Calculated properties

Task: estimate the HSE06 result for CaCu3Si4O12 (Im-3).
Answer: formation enthalpy -2.14 eV per atom

Q: What does PET-MAD-S 1.6 (machine-learned potential) give for Y2RuIn3 (P63/mmc, #194)?
A: The bulk modulus B_0 is 84 GPa.

Q: What does PET-OMat-S (machine-learned potential) give for Ni2ZnAl2 (P-3m1, #164)?
A: The G_H is 59.16 GPa, the E_Hill is 153.4 GPa, the elastic stiffness c11 is 193.7 GPa, the elastic stiffness c12 is 99.46 GPa, the elastic stiffness c13 is 72.25 GPa and the elastic stiffness c33 is 257.6 GPa.

Q: What does HISS give for a two-dimensional structure of Ga2TeS (C2/m, #12) (1 layer)?
A: The electron effective mass is 0.21 m0.

Task: estimate the HSE06 result for La2AlSi (P21/m, #11).
Answer: near-Fermi-level density of states (DOS, window half-width ≈ 0.2 eV) 0.702 states/eV per atom

Q: What does SCAN give for the point defect Bi_Ba (site 3 of 3) in Ba4Ta2O9 (P63/m, #176) (1 in 8)?
A: The cell spin magnetic moment is 1 μ_B and the highest spin moment of any atom is 0.401 μ_B.

Task: estimate the r²SCAN result for Ni5In3 (Cmmm) (remark: doubtful: the average over energy may be far from the value at the Fermi level itself, and can even change the other way).
Answer: near-Fermi-level density of states (DOS, window half-width ≈ 0.4 eV) 0.555 states/eV per atom

Q: What does PBEsol give for Sc4PS4 (I4/m, #87) (remark: without LO-TO splitting)?
A: The top zone-centre optical mode is 358 cm-1.

Q: What does MACE-MPA-0 (machine-learned potential) give for Sc6CuTe2 (P-62m)?
A: The atomic volume is 22.1 Å³/atom.

Task: estimate the PBEsol result for a (11-20)-oriented film of IrRhNi2Al4 (about 8 Å thick ({110} on the underlying cubic axes), with Co for the outermost Al).
Answer: work function 5.08 eV

Task: estimate the r²SCAN result for the point defect V_Ru⁰ (next to 4 Al, 2 Nb and 2 Ti) in TiNb2Ru6Al3 (I4/mmm, #139) (24-atom cell).
Answer: mean outward relaxation of the nearest neighbours around the defect -0.009 Å and maximum host-atom displacement 0.055 Å

Q: What does PBEsol give for LaRhSiN (P4/nmm)?
A: The elastic stiffness c33 is 315.2 GPa, the elastic stiffness c44 is 75.91 GPa, the Poisson's ratio from the Hill-averaged bulk and shear moduli is 0.295, the polycrystalline longitudinal sound velocity is 5.978 km/s, the polycrystalline shear wave velocity is 3.220 km/s and the Debye temperature derived from elastic moduli is 424.0 K.

Task: estimate the r²SCAN result for the (100) facet of Ir2Ni8Zn (C2/m, #12) (12.2 Å film).
Answer: magnetic moment 0.67 Bohr magnetons per atom

Q: What does HSE06 give for a (100)-oriented film of NiHfAs2 (about 10 Å thick (on the ordered crystal's own axes), with Sb for the outermost As)?
A: The work function is 4.33 eV.

Task: estimate the HSE06 result for the point defect Y_Pd⁰ in YPdGa2 (Cmcm, #63) (32-atom cell).
Answer: near-Fermi-level density of states (DOS, window half-width ≈ 0.4 eV) 0.340 states/eV per atom

Task: estimate the PBEsol result for the (0001) surface of Co3Ni3Cu (P63/m) (10.0 Å film).
Answer: near-Fermi-level density of states (DOS, window half-width ≈ 0.2 eV) 1.224 states/eV per atom, near-E_F spin polarization -74.50 % and highest spin moment of any atom 1.774 μ_B

Q: What does r2SCAN-L give for the point defect V_Sr⁰ (9-fold site) in Sr5Au2Ga (Fmmm, #69) (32-atom cell, from the pure elements) (remark: doubtful: it includes the strain energy of another functional's geometry)?
A: The defect formation enthalpy ΔH_f is 1.28 eV.

Task: estimate the r2SCAN+D3(BJ) result for W substituting for Lu (site 2 of 2) in Lu2SiO5 (P21/c) (1 in 8).
Answer: substitutional energy 8.07 eV

Q: What does r²SCAN give for the (100) facet of Ni2InSn2 (Pmmn, #59) (4.4 Å film)?
A: The average distance from each atom to its closest neighbor is 2.588 Å, the geometric slab thickness excluding atomic radii is 2.489 Å and the minimum distance between any two atoms is 2.567 Å.

Q: What does HSE06 give for Nb8MoRh7 (Cmmm, #65) (far pair)?
A: The near-Fermi-level density of states (DOS, window half-width ≈ 0.4 eV) is 0.624 states/eV per atom.

Q: What does rev-vdW-DF2 give for Sn substituting for Sb in HfNb2Sb (Cmcm) (25% Sn)?
A: The near-Fermi-level density of states (DOS, window half-width ≈ 0.4 eV) is 0.750 states/eV per atom.

Q: What does r²SCAN give for a neutral Pd interstitial in K2PdF6 (P-3m1) (27-atom cell, from the pure elements)?
A: The defect formation enthalpy ΔH_f is 1.99 eV.

Task: estimate the r2SCAN+D3(BJ) result for the point defect V_Ba⁰ in LiBaOH (P4/nmm, #129) (32-atom cell) (remark: doubtful: the moment doesn't fit the electron count, so bands are partly filled on this k-mesh).
Answer: calculated largest eigenvalue gap in the neighborhood of the Fermi level 3.148 eV and calculated E_LUMO − E_HOMO 0.000 eV

Task: estimate the MS0 result for the point defect Cd_Ag (site 2 of 2) in LiAg2SbSe4 (I-4, #82) (1 in 8) (remark: doubtful).
Answer: cell spin magnetic moment 0.337 μ_B and highest spin moment of any atom 0.021 μ_B

Q: What does r2SCAN+rVV10 give for the point defect Pb_Ag in silver iron disulfide (I-42d, #122) (1 in 16) (remark: doubtful)?
A: The cell spin magnetic moment is 0.499 μ_B and the highest spin moment of any atom is 3.456 μ_B.

Task: estimate the HSE06 result for the (11-20) facet of Ga2Al3P5 (R3m, #160) (3.9 Å film).
Answer: CBM depth below vacuum 3.49 eV

Task: estimate the r2SCAN+SOC result for the point defect Pd_Ag in hcp metallic silver (P63/mmc, #194) (1 in 36) (remark: doubtful).
Answer: substitutional energy -0.22 eV

Task: estimate the HSE06 result for the (11-20) facet of Sc4Pt2AgZn (R-3m, #166) (9.3 Å film).
Answer: work function 3.73 eV

Task: estimate the r²SCAN result for Pt3AgCu8 (C2/m, #12).
Answer: minimum distance between any two atoms 2.556 Å

Q: What does HSE06 give for Ti3NbN (Pm-3m, #221)?
A: The near-Fermi-level density of states (DOS, window half-width ≈ 0.4 eV) is 0.456 states/eV per atom.

Task: estimate the HSE06 result for the (100) facet of K2NaSbO4 (I-4, #82) (6.1 Å film).
Answer: CBM depth below vacuum 2.45 eV

Q: What does r²SCAN give for the (100) facet of Ir2CoNi (I-4m2, #119) (7.2 Å film)?
A: The near-Fermi-level density of states (DOS, window half-width ≈ 0.2 eV) is 1.038 states/eV per atom, the near-E_F spin polarization is -26.52 % and the highest spin moment of any atom is 2.123 μ_B.